Within r2SCAN on HSE06 geometries, Al on Ti's site next to F on O's site in tetragonal SrTiO3 (space group I4/mcm) (charge +1, spin 1/2, on the O site with 4 Sr and 2 Ti at a mean 2.49 Å, about C1 symmetry, nucleus: Sr with 11 O at 2.68 to 2.82 Å and 1 F at 2.94 Å, 2.72 Å from the atom with the most spin) (remark: some of the distortion may be the host's own; the isotropic part lacks core polarization) is found to have an isotropic ⁸⁷Sr hyperfine coupling constant of 5.47 MHz and an axial part (A∥ − A_iso)/2 of the ⁸⁷Sr hyperfine interaction of 0.27 MHz.